With HSE06 at r2SCAN's lattice, we obtain for P replacing Ge neighboring interstitial O in zincblende GeSi (an ordered alloy, charge -1, C2v symmetry) a mean bond length d_O–Si from the defect O to its 2 nearest Si atoms (64-atom host supercell, 1×1×1 k-mesh) of 1.722 Å and a mean bond length d_P–Si from the defect P to its 2 nearest Si atoms (64-atom host supercell, 1×1×1 k-mesh) of 2.284 Å.